* Bi2Sb4Te9 in P-3m1, -3% biaxial strain in the (0001) plane: TPSS computed bandgap energy 0.38 eV
* TaNbSe5 in Pm: PBE formation energy from the elements -0.40 eV atom⁻¹
* SnPbSSe, free-standing 2D crystal: HSEsol (remark: doubtful) electron affinity (EA) 2.70 eV
* MgZn4CdO6 in P3m1, #156: PBE cell volume per atom 13.0 Å^3/atom
* Ca2MnGaO5 in Cc, #9: PBE+U cell volume per atom 12.7 Å^3/atom
* ZrFe4Al8 in I4/mmm, #139, ISPIN = 1: LAK (remark: doubtful: it includes the strain energy of another functional's geometry) energy relative to the ferromagnetically initialized state 644.3 meV per Fe atom
* W2IrNi in Pmm2, #25: PBE (remark: without LO-TO splitting) highest-frequency Γ mode without LO–TO splitting 221 cm^-1
* RbV4O10 in C2/m, #12: PBE+U maximum atom-resolved spin moment 0.510 μ_B
* zinc thioindate in Fd-3m, #227, in the NiIn2S4 lattice: PET-OMat-S (machine-learned potential) Hill-averaged shear modulus G_H 30.42 GPa, modulus of elasticity (Hill average) 81.52 GPa, elastic stiffness constant C11 108.0 GPa, elastic stiffness constant C12 73.17 GPa, elastic stiffness constant C44 44.24 GPa, Hill-averaged Poisson ratio 0.340
* CdMnTe2 in R3m, #160: PBE (remark: not the ground state) a 4.599 Å, length of lattice vector c 22.29 Å, calculated density 5.155 g/cm^3, average nearest-neighbor distance 2.771 Å, minimum distance from Cd to any other atom 2.851 Å
* GeSiO4 in I41md, #109, +0.5% strain applied along the [110] axis: MACE-MPA-0 (machine-learned potential) E(ε) − E(0) 0.165 meV per atom, σ (uniaxial, tension positive) 1.184 GPa
* MnFeGe in P63/mmc, #194, (0001) plane strained biaxially by +1%, remaining dimensions unchanged: LAK magnetization M 1.88 Bohr magnetons per atom